With r²SCAN, we obtain for an unsupported nanowire of diameter 0.55 nm with its axis along [001], made of titanium monosilicide (TiSi) in Pnma, no. 62 (8 atoms per unit cell, composition Ti4Si4) (remark: this method missed its lab check on elements' work functions; magnetic here, unlike the bulk, perhaps spuriously) a work function of 4.07 eV. Calculations on H-adsorbed Ir(111) (θ = 1.3 H/nm², initially adsorbate-free surface) (surface area of 0.76 nm² per cell) with rev-vdW-DF2//r2SCAN+rVV10 (remark: r2SCAN+rVV10 missed its lab check on level shifts) yield a work function of 5.73 eV and a change in work function from the unmodified surface of -0.03 eV. Calculations on an adlayer of NH3 on Al-terminated Al3Ta(110) (1.4 nm² cell) with rev-vdW-DF2 yield a work function (5.7 per nm²) of 2.21 eV and a mean Bader charge per adsorbate (5.7 per nm²) of -0.20 e. With RPBE//r2SCAN+rVV10, we obtain for H-adsorbed Al(110) (θ = 8.9 H/nm², initially adsorbate-free surface) (surface area of 0.90 nm² per cell) (remark: a rebuilt layer, which a real surface needn't reach; r2SCAN+rVV10 missed its lab check on level shifts) a work function of 4.58 eV and a change in work function from the unmodified surface of 0.55 eV. Calculations on TiN(111), with a full layer of O in the places of the next N, after adsorbing 3.2 Cl per nm² (surface area of 0.93 nm² per cell) with r2SCAN+rVV10 (remark: a rebuilt layer, which a real surface needn't reach) yield a work function of 5.82 eV and a change in work function from the unmodified surface of 0.19 eV. With rev-vdW-DF2//r2SCAN+rVV10, we obtain for Br-adsorbed Mo(110) (θ = 4.8 Br/nm², initially adsorbate-free surface) (surface area of 0.84 nm² per cell) (remark: r2SCAN+rVV10 missed its lab check on level shifts) a work function of 4.50 eV and a change in work function from the unmodified surface of -0.28 eV. With RPBE on rescaled r2SCAN geometries, we obtain for a free-standing (111) slab, 1.24 nm thick, of nickel disilicide (NiSi2) in Fm-3m, no. 225 (atomic layers: 12, termination: Si on Ni (both surfaces), as-cut outer layer spacing: 0.78 Å) (remark: this method missed its lab check on elements' work functions) a work function of 4.50 eV. With r2SCAN+rVV10, we obtain for an inhibitor layer of acetic acid (bound by AcOH → C2H3O2* + H*) on clean C54-TiSi2(001) (1.57 nm² slab cell, inhibitor loading 0.6 molecules/nm²) (remark: the slab has a lower form) a work function of 3.81 eV.